Relaxed structures from a DFT study of Mg at the coincidence interface of Ir(111) with Si-terminated 3C-SiC(111)

They can include metastable forms and reference structures, such as a clean host or a free molecule. Learned potentials proposed many of the starting structures, and made any amorphous part.

A slab (C36Ir72MgSi36, net moment 4.8 μB), relaxed in r2SCAN with the first 30 atoms held:
145
Lattice="8.1561 4.7089 0 -8.1561 4.7089 0 0 0 34.1" pbc="T T F"
Si -2.704 1.57 14.015
Si -0.006 3.127 14.015
Si -2.704 4.686 14.015
Si 2.734 4.686 14.015
Si -5.423 6.279 14.015
Si 0.014 6.279 14.015
Si -2.725 7.836 14.015
Si 2.713 7.836 14.015
Si 0.015 9.395 14.015
C -1.805 3.128 14.529
C 3.633 3.128 14.529
C 0.914 7.837 14.529
C 0.914 1.558 14.646
C -4.523 4.697 14.616
C 0.914 4.697 14.616
C 6.351 4.697 14.616
C -1.805 6.267 14.646
C 3.633 6.267 14.646
Ir -0.451 0.755 16.574
Ir -4.536 3.142 16.574
Ir -1.805 3.128 16.617
Ir 0.901 3.142 16.574
Ir 3.633 3.128 16.617
Ir -5.864 5.487 16.574
Ir -3.17 5.464 16.574
Ir -0.426 5.486 16.574
Ir 2.267 5.464 16.574
Ir 5.011 5.486 16.574
Ir 0.914 7.837 16.617
Ir -1.818 7.851 16.574
Mg -3.602 6.24 4.401
Si -2.717 4.708 6.376
Si -5.396 6.264 6.363
Si -2.726 7.805 6.364
Si -2.712 1.576 6.495
Si -0.007 3.138 6.495
Si -5.394 3.156 6.519
Si 2.74 4.673 6.524
Si -0.035 6.25 6.519
Si 0.003 9.415 6.819
C 0.917 1.557 7.04
C 6.35 4.694 7.04
C 0.912 7.839 7.047
C -1.808 3.134 7.068
C 3.634 3.125 7.115
C -4.52 4.701 7.122
C 0.914 4.697 7.082
C -1.81 6.266 7.122
C 3.632 6.267 7.083
Si 0.921 1.562 9.002
Si -1.81 3.136 8.973
Si 3.638 3.118 8.974
Si -4.515 4.702 8.983
Si 0.907 4.693 8.992
Si 6.344 4.693 9.002
Si -1.813 6.262 8.984
Si 3.64 6.271 8.993
Si 0.914 7.836 9.017
C -0.901 1.562 9.592
C -3.613 3.128 9.602
C 1.823 3.128 9.596
C -6.336 4.696 9.603
C -0.9 4.693 9.602
C 4.537 4.695 9.596
C -3.619 6.269 9.61
C 1.819 6.267 9.591
C -0.897 7.836 9.604
Si -0.901 1.561 11.498
Si -3.613 3.128 11.498
Si 1.819 3.125 11.499
Si -6.337 4.697 11.504
Si -0.9 4.693 11.498
Si 4.542 4.696 11.498
Si -3.618 6.268 11.498
Si 1.818 6.269 11.5
Si -0.898 7.838 11.504
C 0.018 3.126 12.107
C -8.153 4.708 12.108
C -2.715 4.707 12.108
C 2.723 4.706 12.099
C -5.436 6.259 12.107
C 0.002 6.258 12.105
C 5.44 6.258 12.107
C -2.701 7.836 12.107
C 2.737 7.835 12.105
Ir -4.527 4.697 18.726
Ir 0.91 4.697 18.726
Ir 6.347 4.697 18.726
Ir -3.175 2.334 18.791
Ir -0.435 2.339 18.792
Ir 2.263 2.334 18.791
Ir -7.249 4.711 18.791
Ir -1.812 4.711 18.791
Ir 3.625 4.711 18.791
Ir -3.154 7.048 18.792
Ir -0.456 7.043 18.791
Ir 2.283 7.048 18.792
Ir -1.806 1.559 20.985
Ir 0.912 1.56 21.019
Ir -5.882 3.915 20.984
Ir -3.166 3.915 20.984
Ir -0.444 3.915 20.984
Ir 2.271 3.916 20.984
Ir 4.993 3.915 20.984
Ir -4.525 6.268 20.984
Ir -1.806 6.269 21.019
Ir 0.912 6.268 20.985
Ir 3.631 6.269 21.019
Ir -0.448 8.624 20.984
Ir -0.449 0.777 23.223
Ir -4.523 3.131 23.223
Ir -1.807 3.13 23.226
Ir 0.914 3.131 23.223
Ir 3.631 3.13 23.226
Ir -5.885 5.483 23.223
Ir -3.168 5.486 23.223
Ir -0.448 5.483 23.223
Ir 2.27 5.486 23.223
Ir 4.99 5.483 23.223
Ir -1.804 7.84 23.223
Ir 0.912 7.839 23.227
Ir -3.165 2.346 25.433
Ir -0.447 2.346 25.433
Ir 2.272 2.346 25.433
Ir -7.244 4.7 25.433
Ir -4.525 4.7 25.428
Ir -1.807 4.7 25.433
Ir 0.912 4.7 25.428
Ir 3.63 4.7 25.433
Ir 6.349 4.7 25.428
Ir -3.166 7.055 25.433
Ir -0.447 7.055 25.433
Ir 2.271 7.055 25.433
Ir -1.807 1.561 27.603
Ir 0.912 1.562 27.603
Ir -5.883 3.916 27.602
Ir -3.166 3.917 27.602
Ir -0.446 3.916 27.602
Ir 2.271 3.917 27.602
Ir 4.992 3.916 27.602
Ir -4.526 6.27 27.602
Ir -1.806 6.271 27.603
Ir 0.911 6.27 27.603
Ir 3.631 6.271 27.603
Ir -0.447 8.626 27.602
